First-principles data

amorphous Y1O0.91N0.39 on GaN / r²SCAN with hybrid band edges (remark: a learned potential made the glass; this method missed its lab check) / valence band step from Y1O0.91N0.39 to GaN -0.434 eV
Ca2InSbO6 in P21/c, holes / HSE06 + SOC (remark: The holes are so heavy that they may hop rather than move in bands, which the calculation assumes) / 900 K Seebeck coefficient when doped to 1e+18 carriers per cubic centimeter 873 uV/K / 900 K Seebeck coefficient when doped to 1e+19 carriers per cubic centimeter 675 uV/K / 900 K Seebeck coefficient when doped to 1e+20 carriers per cubic centimeter 476 uV/K / 900 K Seebeck coefficient when doped to 1e+21 carriers per cubic centimeter 279 uV/K
Zn4P6N12S in I-43m, at 600 K / r2SCAN / median group velocity of heat-carrying phonons 4.1 km/s
tetragonal FeHf4Si in P4/mcc / r2SCAN / Curie point temperature 475 K / magnetic transition temperature (MFA) 705 K / asymptotic Curie temperature 705 K / width of the magnon spectrum 380 meV